DFT results

formula	case	method	remark	result
Ba + Hf system (two neutral atoms in free space)	lowest-lying state found, measured from the free-atom dissociation limit	scalar-relativistic r2SCAN	not checked against measurements; lacks spin-orbit coupling, which matters here	interaction energy at a separation of 1.1 Å 199.6 eV; interaction energy at a separation of 1.2 Å 132.7 eV; interaction energy at a separation of 1.3 Å 89.13 eV; interaction energy at a separation of 1.4 Å 59.79 eV; interaction energy at a separation of 1.5 Å 40.03 eV; interaction energy at a separation of 1.6 Å 26.76 eV
Co + Kr system (two neutral atoms in free space)	lowest-lying state found, measured from the free-atom dissociation limit	scalar-relativistic LDA	not checked against measurements	interaction energy at a separation of 0.6 Å 871.6 eV; interaction energy at a separation of 0.7 Å 509.9 eV; interaction energy at a separation of 0.8 Å 295.2 eV; interaction energy at a separation of 0.9 Å 172.1 eV; interaction energy at a separation of 1 Å 104.5 eV; interaction energy at a separation of 1.1 Å 64.87 eV
Br + Tc system (two neutral atoms in free space)	lowest-lying state found, measured from the free-atom dissociation limit	scalar-relativistic r2SCAN	not checked against measurements	interaction energy at a separation of 0.3 Å 9373.4 eV; interaction energy at a separation of 0.35 Å 6249.0 eV; interaction energy at a separation of 0.4 Å 4375.2 eV; interaction energy at a separation of 0.45 Å 3176.9 eV; interaction energy at a separation of 0.5 Å 2269.1 eV; interaction energy at a separation of 0.6 Å 1218.9 eV
Xe + Hf system (two neutral atoms in free space)	lowest-lying state found, measured from the free-atom dissociation limit	scalar-relativistic ωB97M-V	not checked against measurements; lacks spin-orbit coupling, which matters here	interaction energy at a separation of 3.25 Å 0.141 eV; interaction energy at a separation of 3.5 Å 0.071 eV
an isolated pair of neutral S and K atoms	lowest electronic state found, relative to the separate atoms	scalar-relativistic ωB97M-V	not checked against measurements	interaction energy at a separation of 0.45 Å 970.7 eV; interaction energy at a separation of 0.5 Å 730.1 eV; interaction energy at a separation of 0.6 Å 445.6 eV; interaction energy at a separation of 0.7 Å 294.4 eV; interaction energy at a separation of 0.8 Å 199.3 eV; interaction energy at a separation of 0.9 Å 130.4 eV
Mg + Hf system (two neutral atoms in free space)	lowest-lying state found, measured from the free-atom dissociation limit	scalar-relativistic r2SCAN	not checked against measurements; lacks spin-orbit coupling, which matters here	interaction energy at a separation of 1.5 Å 15.76 eV; interaction energy at a separation of 1.6 Å 11.25 eV; interaction energy at a separation of 1.8 Å 6.038 eV; interaction energy at a separation of 2 Å 3.084 eV; interaction energy at a separation of 2.2 Å 1.384 eV; interaction energy at a separation of 2.4 Å 0.424 eV
Sn + Lu system (two neutral atoms in free space)	lowest-lying state found, measured from the free-atom dissociation limit	scalar-relativistic LDA	not checked against measurements	interaction energy at a separation of 2.6 Å -2.684 eV
an isolated pair of neutral Li and Sb atoms	lowest electronic state found, relative to the separate atoms	scalar-relativistic PBE0	not checked against measurements	interaction energy at a separation of 0.8 Å 83.40 eV; interaction energy at a separation of 0.9 Å 53.04 eV; interaction energy at a separation of 1 Å 34.67 eV; interaction energy at a separation of 1.1 Å 23.32 eV; interaction energy at a separation of 1.2 Å 16.10 eV; interaction energy at a separation of 1.3 Å 11.34 eV
Ti + Cu system (two neutral atoms in free space)	lowest-lying state found, measured from the free-atom dissociation limit	scalar-relativistic MP2	not checked against measurements	interaction energy at a separation of 0.2 Å 11660.8 eV; interaction energy at a separation of 0.25 Å 7083.4 eV; interaction energy at a separation of 0.3 Å 4554.0 eV; interaction energy at a separation of 0.35 Å 3092.0 eV; interaction energy at a separation of 0.4 Å 2198.8 eV; interaction energy at a separation of 0.45 Å 1588.3 eV
an isolated pair of neutral Ca and Bi atoms	lowest electronic state found, relative to the separate atoms	scalar-relativistic PBE0	not checked against measurements	interaction energy at a separation of 0.7 Å 766.9 eV; interaction energy at a separation of 0.8 Å 471.9 eV; interaction energy at a separation of 0.9 Å 304.2 eV; interaction energy at a separation of 1 Å 202.7 eV
an isolated pair of neutral Cr and Rb atoms	lowest electronic state found, relative to the separate atoms	scalar-relativistic PBE0	not checked against measurements	interaction energy at a separation of 0.6 Å 852.0 eV; interaction energy at a separation of 0.7 Å 511.6 eV; interaction energy at a separation of 0.8 Å 312.1 eV; interaction energy at a separation of 0.9 Å 192.8 eV; interaction energy at a separation of 1 Å 123.6 eV; interaction energy at a separation of 1.1 Å 80.41 eV
F + Hg system (two neutral atoms in free space)	lowest-lying state found, measured from the free-atom dissociation limit	scalar-relativistic ωB97M-V	not checked against measurements	interaction energy at a separation of 1.2 Å 30.29 eV; interaction energy at a separation of 1.3 Å 17.51 eV; interaction energy at a separation of 1.4 Å 9.527 eV; interaction energy at a separation of 1.5 Å 4.626 eV; interaction energy at a separation of 1.6 Å 1.680 eV; interaction energy at a separation of 1.8 Å -0.974 eV